When the gas-phase ligand exchange SiH2I2 + SnCl4 → SiHClI2 + SnHCl3 is calculated with transition-state theory with Eckart tunneling on PW6B95-D3(BJ)//ωB97X-D3(BJ) (remark: not checked against measurements), the log10 of the rate constant in cm³ molecule⁻¹ s⁻¹ (100 °C, high-pressure limit) is -31.1, the log10 of the rate constant in cm³ molecule⁻¹ s⁻¹ (200 °C, high-pressure limit) is -27.8, the log10 of the rate constant in cm³ molecule⁻¹ s⁻¹ (300 °C, high-pressure limit) is -25.7 and the log10 of the rate constant in cm³ molecule⁻¹ s⁻¹ (400 °C, high-pressure limit) is -24.2.
When the vapor-phase conversion of WH2F4 and AlH3 into WH3F3 and AlH2F by exchange of ligands is calculated with transition-state theory with Eckart tunneling on ωB97M-V//ωB97X-D3(BJ) (remark: not checked against measurements; in ωB97M-V at 300 °C it's limited by collisions, so only an upper bound; part of the path wasn't followed, so the barrier may be higher; overstated, as the saddle lies below the reactants; the pair may be trapped as a complex), the log10 of the rate constant in cm³ molecule⁻¹ s⁻¹ (100 °C, high-pressure limit) is -9.4, the log10 of the rate constant in cm³ molecule⁻¹ s⁻¹ (200 °C, high-pressure limit) is -9.3, the log10 of the rate constant in cm³ molecule⁻¹ s⁻¹ (300 °C, high-pressure limit) is -9.4 and the log10 of the rate constant in cm³ molecule⁻¹ s⁻¹ (400 °C, high-pressure limit) is -9.7.
We ran transition-state theory with Eckart tunneling on PBE0-D3(BJ)//ωB97X-D3(BJ) on the gas-phase oxidative addition Pt(CH2CHCH2)2 + CH3OH → PtH(CH2CHCH2)2(CH3O) (remark: the same calculation in ωB97M-V missed its lab check on rates; may be far slower at low pressure) and found that its log10 of the rate constant in cm³ molecule⁻¹ s⁻¹ (100 °C, high-pressure limit) is -39.7, its log10 of the rate constant in cm³ molecule⁻¹ s⁻¹ (200 °C, high-pressure limit) is -34.2, its log10 of the rate constant in cm³ molecule⁻¹ s⁻¹ (300 °C, high-pressure limit) is -30.6 and its log10 of the rate constant in cm³ molecule⁻¹ s⁻¹ (400 °C, high-pressure limit) is -28.0.
We ran transition-state theory with Eckart tunneling on r²SCAN-D4//ωB97X-D3(BJ) on the formation of Sb(N(CH3)2)2(SiH3) and HN(CH3)2 from Sb(N(CH3)2)3 and SiH4 in the gas phase (remark: not checked against measurements) and found that its log10 of the rate constant in cm³ molecule⁻¹ s⁻¹ (100 °C, high-pressure limit) is -27.3, its log10 of the rate constant in cm³ molecule⁻¹ s⁻¹ (200 °C, high-pressure limit) is -24.2, its log10 of the rate constant in cm³ molecule⁻¹ s⁻¹ (300 °C, high-pressure limit) is -22.2 and its log10 of the rate constant in cm³ molecule⁻¹ s⁻¹ (400 °C, high-pressure limit) is -20.7.
We ran transition-state theory with Eckart tunneling on PBE0-D3(BJ)//ωB97X-D3(BJ) on the gas-phase oxidative addition Ir(CH2CHCH2)(CO)2 + CH3OH → IrH(CH2CHCH2)(CH3O)(CO)2 (remark: the same calculation in ωB97M-V missed its lab check on rates; may be far slower at low pressure) and found that its log10 of the rate constant in cm³ molecule⁻¹ s⁻¹ (100 °C, high-pressure limit) is -33.2, its log10 of the rate constant in cm³ molecule⁻¹ s⁻¹ (200 °C, high-pressure limit) is -29.4, its log10 of the rate constant in cm³ molecule⁻¹ s⁻¹ (300 °C, high-pressure limit) is -26.8 and its log10 of the rate constant in cm³ molecule⁻¹ s⁻¹ (400 °C, high-pressure limit) is -24.9.
When the gas-phase addition MoO2(acac)2 + BCl3 → MoO(BCl2O)(acac)2Cl (acac: acetylacetonate) is calculated with transition-state theory with Eckart tunneling on r²SCAN-D4//ωB97X-D3(BJ) (remark: not checked against measurements; overstated, as the saddle lies below the reactants; may be far slower at low pressure), the log10 of the rate constant in cm³ molecule⁻¹ s⁻¹ (100 °C, high-pressure limit) is -13.6, the log10 of the rate constant in cm³ molecule⁻¹ s⁻¹ (200 °C, high-pressure limit) is -14.1, the log10 of the rate constant in cm³ molecule⁻¹ s⁻¹ (300 °C, high-pressure limit) is -14.4 and the log10 of the rate constant in cm³ molecule⁻¹ s⁻¹ (400 °C, high-pressure limit) is -14.7.
When the gas-phase reaction MoF6 + PH3 → Mo(PH2)F5 + HF is calculated with transition-state theory with Eckart tunneling on ωB97M-V//ωB97X-D3(BJ) (remark: this method missed its lab check on rates), the log10 of the rate constant in cm³ molecule⁻¹ s⁻¹ (100 °C, high-pressure limit) is -31.5, the log10 of the rate constant in cm³ molecule⁻¹ s⁻¹ (200 °C, high-pressure limit) is -27.7, the log10 of the rate constant in cm³ molecule⁻¹ s⁻¹ (300 °C, high-pressure limit) is -25.1 and the log10 of the rate constant in cm³ molecule⁻¹ s⁻¹ (400 °C, high-pressure limit) is -23.2.
When the gas-phase metathesis of RhCl3 with SiH3N(CH3)2 to form Rh(N(CH3)2)Cl2 and SiH3Cl is calculated with transition-state theory with Eckart tunneling on PBE0-D3(BJ)//ωB97X-D3(BJ) (remark: not checked against measurements; in ωB97M-V at 300 °C it's limited by collisions, so only an upper bound; a ground state's spin is unsure; part of the path wasn't followed, so the barrier may be higher; needs a change of spin, so may be far slower; overstated, as the saddle lies below the reactants), the log10 of the rate constant in cm³ molecule⁻¹ s⁻¹ (100 °C, singlet path, high-pressure limit) is -9.5, the log10 of the rate constant in cm³ molecule⁻¹ s⁻¹ (200 °C, singlet path, high-pressure limit) is -9.5, the log10 of the rate constant in cm³ molecule⁻¹ s⁻¹ (300 °C, singlet path, high-pressure limit) is -9.4 and the log10 of the rate constant in cm³ molecule⁻¹ s⁻¹ (400 °C, singlet path, high-pressure limit) is -9.4.
We ran transition-state theory with Eckart tunneling on CCSD(T)//ωB97X-D3(BJ) on the gas-phase oxidative addition IrCl(CO)3 + CH4 → IrH(CH3)Cl(CO)3 (remark: the same calculation in ωB97M-V missed its lab check on rates; may be far slower at low pressure; its basis overbinds saddles with such heavy atoms, so the barrier is probably too low) and found that its log10 of the rate constant in cm³ molecule⁻¹ s⁻¹ (100 °C, high-pressure limit) is -32.7, its log10 of the rate constant in cm³ molecule⁻¹ s⁻¹ (200 °C, high-pressure limit) is -28.5, its log10 of the rate constant in cm³ molecule⁻¹ s⁻¹ (300 °C, high-pressure limit) is -25.7 and its log10 of the rate constant in cm³ molecule⁻¹ s⁻¹ (400 °C, high-pressure limit) is -23.6.
When the gas-phase ligand exchange via proton transfer NbBr5 + (CH3)2NNH2 → Nb(CH3N(CH3)NH)Br4 + HBr is calculated with transition-state theory with Eckart tunneling on r²SCAN-D4//ωB97X-D3(BJ) (remark: the same calculation in ωB97M-V missed its lab check on rates; overstated, as the saddle lies below the reactants), the log10 of the rate constant in cm³ molecule⁻¹ s⁻¹ (100 °C, high-pressure limit) is -13.9, the log10 of the rate constant in cm³ molecule⁻¹ s⁻¹ (200 °C, high-pressure limit) is -14.3, the log10 of the rate constant in cm³ molecule⁻¹ s⁻¹ (300 °C, high-pressure limit) is -14.5 and the log10 of the rate constant in cm³ molecule⁻¹ s⁻¹ (400 °C, high-pressure limit) is -14.6.
When the gas-phase ligand exchange via proton transfer NbF5 + CH3C(O)OH → Nb(CH3C(O)O)F4 + HF is calculated with transition-state theory with Eckart tunneling on r²SCAN-D4//ωB97X-D3(BJ) (remark: the same calculation in ωB97M-V missed its lab check on rates; overstated, as the saddle lies below the reactants), the log10 of the rate constant in cm³ molecule⁻¹ s⁻¹ (100 °C, high-pressure limit) is -13.6, the log10 of the rate constant in cm³ molecule⁻¹ s⁻¹ (200 °C, high-pressure limit) is -13.8, the log10 of the rate constant in cm³ molecule⁻¹ s⁻¹ (300 °C, high-pressure limit) is -14.0 and the log10 of the rate constant in cm³ molecule⁻¹ s⁻¹ (400 °C, high-pressure limit) is -14.0.
We ran transition-state theory with Eckart tunneling on r²SCAN-D4//ωB97X-D3(BJ) on the gas-phase protolysis SiH(N(CH3)2)3 + CH3SH → Si(N(CH3)2)3(SCH3) + H2 (remark: the same calculation in ωB97M-V missed its lab check on rates) and found that its log10 of the rate constant in cm³ molecule⁻¹ s⁻¹ (100 °C, high-pressure limit) is -36.9, its log10 of the rate constant in cm³ molecule⁻¹ s⁻¹ (200 °C, high-pressure limit) is -32.3, its log10 of the rate constant in cm³ molecule⁻¹ s⁻¹ (300 °C, high-pressure limit) is -29.3 and its log10 of the rate constant in cm³ molecule⁻¹ s⁻¹ (400 °C, high-pressure limit) is -27.1.
When the gas-phase ligand exchange via proton transfer TiBr4 + CH3C(O)OH → Ti(CH3C(O)O)Br3 + HBr is calculated with transition-state theory with Eckart tunneling on r²SCAN-D4//ωB97X-D3(BJ) (remark: the same calculation in ωB97M-V missed its lab check on rates), the log10 of the rate constant in cm³ molecule⁻¹ s⁻¹ (100 °C, high-pressure limit) is -15.5, the log10 of the rate constant in cm³ molecule⁻¹ s⁻¹ (200 °C, high-pressure limit) is -15.2, the log10 of the rate constant in cm³ molecule⁻¹ s⁻¹ (300 °C, high-pressure limit) is -14.9 and the log10 of the rate constant in cm³ molecule⁻¹ s⁻¹ (400 °C, high-pressure limit) is -14.7.
When the vapor-phase protonolysis Rh(C5H4Et)(CO)2 + N2H4 → Rh(NH2NH)(CO)2 + C5H5Et (EtCpH: 1-ethylcyclopentadiene) is calculated with transition-state theory with Eckart tunneling on PW6B95-D3(BJ)//ωB97X-D3(BJ) (remark: the same calculation in ωB97M-V missed its lab check on rates), the log10 of the rate constant in cm³ molecule⁻¹ s⁻¹ (100 °C, high-pressure limit) is -32.4, the log10 of the rate constant in cm³ molecule⁻¹ s⁻¹ (200 °C, high-pressure limit) is -28.7, the log10 of the rate constant in cm³ molecule⁻¹ s⁻¹ (300 °C, high-pressure limit) is -26.2 and the log10 of the rate constant in cm³ molecule⁻¹ s⁻¹ (400 °C, high-pressure limit) is -24.5.
When the gas-phase reaction AlH(CH3)2 + CH3CH2OH → AlH(CH3CH2O)(CH3) + CH4 is calculated with transition-state theory with Eckart tunneling on r²SCAN-D4//ωB97X-D3(BJ) (remark: the same calculation in ωB97M-V missed its lab check on rates; overstated, as the saddle lies below the reactants), the log10 of the rate constant in cm³ molecule⁻¹ s⁻¹ (100 °C, high-pressure limit) is -9.8, the log10 of the rate constant in cm³ molecule⁻¹ s⁻¹ (200 °C, high-pressure limit) is -10.8, the log10 of the rate constant in cm³ molecule⁻¹ s⁻¹ (300 °C, high-pressure limit) is -11.5 and the log10 of the rate constant in cm³ molecule⁻¹ s⁻¹ (400 °C, high-pressure limit) is -11.9.
When the homogeneous gas reaction SiH(CH3)3 + CH3 → Si(CH3)3 + CH4 (abstraction route) is calculated with transition-state theory with Eckart tunneling on r²SCAN-D4//ωB97X-D3(BJ), the log10 of the rate constant in cm³ molecule⁻¹ s⁻¹ (100 °C, high-pressure limit) is -15.8, the log10 of the rate constant in cm³ molecule⁻¹ s⁻¹ (200 °C, high-pressure limit) is -15.2, the log10 of the rate constant in cm³ molecule⁻¹ s⁻¹ (300 °C, high-pressure limit) is -14.7 and the log10 of the rate constant in cm³ molecule⁻¹ s⁻¹ (400 °C, high-pressure limit) is -14.3.
When the gas-phase ligand exchange via proton transfer RhCl3 + CH3C(O)OH → Rh(CH3C(O)O)Cl2 + HCl is calculated with transition-state theory with Eckart tunneling on PW6B95-D3(BJ)//ωB97X-D3(BJ) (remark: the same calculation in ωB97M-V missed its lab check on rates; a ground state's spin is unsure; needs a change of spin, so may be far slower; overstated, as the saddle lies below the reactants), the log10 of the rate constant in cm³ molecule⁻¹ s⁻¹ (100 °C, singlet path, high-pressure limit) is -11.8, the log10 of the rate constant in cm³ molecule⁻¹ s⁻¹ (200 °C, singlet path, high-pressure limit) is -12.5, the log10 of the rate constant in cm³ molecule⁻¹ s⁻¹ (300 °C, singlet path, high-pressure limit) is -12.9 and the log10 of the rate constant in cm³ molecule⁻¹ s⁻¹ (400 °C, singlet path, high-pressure limit) is -13.1.
We ran transition-state theory with Eckart tunneling on r²SCAN-D4//ωB97X-D3(BJ) on the homogeneous gas reaction Ta(CH3)3Cl2 + GeH3 → Ta(CH3)3Cl + GeH3Cl (abstraction route) (remark: not checked against measurements; a structure keeps a stray imaginary mode; strong spin-orbit coupling is left out) and found that its log10 of the rate constant in cm³ molecule⁻¹ s⁻¹ (100 °C, high-pressure limit) is -19.6, its log10 of the rate constant in cm³ molecule⁻¹ s⁻¹ (200 °C, high-pressure limit) is -18.4, its log10 of the rate constant in cm³ molecule⁻¹ s⁻¹ (300 °C, high-pressure limit) is -17.5 and its log10 of the rate constant in cm³ molecule⁻¹ s⁻¹ (400 °C, high-pressure limit) is -16.9.
When the homogeneous gas reaction Sn(CH3)4 + CF3 → Sn(CH2)(CH3)3 + CHF3 (abstraction route) is calculated with transition-state theory with Eckart tunneling on PW6B95-D3(BJ)//ωB97X-D3(BJ), the log10 of the rate constant in cm³ molecule⁻¹ s⁻¹ (100 °C, high-pressure limit) is -17.1, the log10 of the rate constant in cm³ molecule⁻¹ s⁻¹ (200 °C, high-pressure limit) is -16.4, the log10 of the rate constant in cm³ molecule⁻¹ s⁻¹ (300 °C, high-pressure limit) is -15.9 and the log10 of the rate constant in cm³ molecule⁻¹ s⁻¹ (400 °C, high-pressure limit) is -15.5.
When the gas-phase silylation Pt(MeCp)(CH3)3 + SiHCl3 → Pt(SiCl3)(MeCp)(CH3)2 + CH4 is calculated with transition-state theory with Eckart tunneling on PBE0-D3(BJ)//ωB97X-D3(BJ) (remark: not checked against measurements; part of the path wasn't followed, so the barrier may be higher), the log10 of the rate constant in cm³ molecule⁻¹ s⁻¹ (100 °C, high-pressure limit) is -30.9, the log10 of the rate constant in cm³ molecule⁻¹ s⁻¹ (200 °C, high-pressure limit) is -27.6, the log10 of the rate constant in cm³ molecule⁻¹ s⁻¹ (300 °C, high-pressure limit) is -25.5 and the log10 of the rate constant in cm³ molecule⁻¹ s⁻¹ (400 °C, high-pressure limit) is -23.9.
When the gas-phase abstraction SiH(N(CH3)2)3 + O → SiH(N(CH2)(CH3))(N(CH3)2)2 + OH is calculated with transition-state theory with Eckart tunneling on PBE0-D3(BJ)//ωB97X-D3(BJ) (remark: overstated, as the saddle lies below the reactants), the log10 of the rate constant in cm³ molecule⁻¹ s⁻¹ (100 °C, high-pressure limit) is -9.5, the log10 of the rate constant in cm³ molecule⁻¹ s⁻¹ (200 °C, high-pressure limit) is -9.8, the log10 of the rate constant in cm³ molecule⁻¹ s⁻¹ (300 °C, high-pressure limit) is -10.0 and the log10 of the rate constant in cm³ molecule⁻¹ s⁻¹ (400 °C, high-pressure limit) is -10.2.
We ran transition-state theory with Eckart tunneling on ωB97M-V//ωB97X-D3(BJ) on the gas-phase addition WOF4 + HBr → W(OH)BrF4 (remark: not checked against measurements; may be far slower at low pressure) and found that its log10 of the rate constant in cm³ molecule⁻¹ s⁻¹ (100 °C, high-pressure limit) is -25.5, its log10 of the rate constant in cm³ molecule⁻¹ s⁻¹ (200 °C, high-pressure limit) is -23.0, its log10 of the rate constant in cm³ molecule⁻¹ s⁻¹ (300 °C, high-pressure limit) is -21.2 and its log10 of the rate constant in cm³ molecule⁻¹ s⁻¹ (400 °C, high-pressure limit) is -20.0.
When the gas-phase reaction InF3 + CH3SH → In(CH3S)F2 + HF is calculated with transition-state theory with Eckart tunneling on r²SCAN-D4//ωB97X-D3(BJ) (remark: the same calculation in ωB97M-V missed its lab check on rates; in ωB97M-V at 300 °C it's limited by collisions, so only an upper bound; overstated, as the saddle lies below the reactants), the log10 of the rate constant in cm³ molecule⁻¹ s⁻¹ (100 °C, high-pressure limit) is -9.4, the log10 of the rate constant in cm³ molecule⁻¹ s⁻¹ (200 °C, high-pressure limit) is -9.4, the log10 of the rate constant in cm³ molecule⁻¹ s⁻¹ (300 °C, high-pressure limit) is -9.4 and the log10 of the rate constant in cm³ molecule⁻¹ s⁻¹ (400 °C, high-pressure limit) is -9.3.
When the gas-phase addition MoO2Br2 + SiH3N(CH3)2 → MoO(N(CH3)2)(SiH3O)Br2 is calculated with transition-state theory with Eckart tunneling on PBE0-D3(BJ)//ωB97X-D3(BJ) (remark: not checked against measurements; may be far slower at low pressure), the log10 of the rate constant in cm³ molecule⁻¹ s⁻¹ (100 °C, high-pressure limit) is -18.7, the log10 of the rate constant in cm³ molecule⁻¹ s⁻¹ (200 °C, high-pressure limit) is -18.2, the log10 of the rate constant in cm³ molecule⁻¹ s⁻¹ (300 °C, high-pressure limit) is -17.9 and the log10 of the rate constant in cm³ molecule⁻¹ s⁻¹ (400 °C, high-pressure limit) is -17.7.